{"compound": "Ga2BAs3", "space_group": "P3m1", "method": "HSE06", "calculated bandgap [eV]": 0.6}
{"compound": "Ru2Co2CuAl3", "space_group": "P2/m, No. 10", "system": "ε_biax = +1.5% in the (001) plane", "method": "LDA", "electronic density of states near the Fermi level (within about 0.2 eV) [states/eV per atom]": 1.021}
{"compound": "ordered Si1.5Ge1.5N4", "space_group": "Pm, No. 6", "system": "-2.25% (001) biaxial strain, out-of-plane dimension fixed", "method": "PBE", "electron band mass [m0]": 0.49}
{"compound": "hexagonal close-packed Nb", "method": "r2SCAN", "remark": "doubtful: it includes the strain energy of another functional's geometry", "structural energy difference ΔE relative to the bcc phase [meV atom⁻¹]": 309.9}